Within r²SCAN on HSE06 geometries, Bi on Zn's site in wurtzite ZnO (P63mc) (charge +2, spin 1/2, about C3v symmetry, nucleus: Zn with 4 O at 1.93 to 2.08 Å, 2.08 Å from the atom with the most spin, mean of 3 alike) (remark: the isotropic part lacks core polarization) is found to have an isotropic part of the zinc-67 hyperfine coupling of -4.36 MHz and a b(⁶⁷Zn) (hyperfine convention A∥ = a + 2b) of 0.57 MHz.